Computed values

m-hafnia, substitutional N impurity at the O site, on O bonded to 3 Hf at 2.08 Å on average, magnetization 1 μB per cell at charge +2 and 0 μB per cell at charge +1, not the lowest-energy form at charge +1
functional: HISS
remark: it has rearranged away from the named sites; one charge is never the lowest (negative U); this method missed its lab check
transition level ε(+/2+) measured from the VBM: 2.73 eV
transition level ε(+/2+) measured down from the CBM: 3.85 eV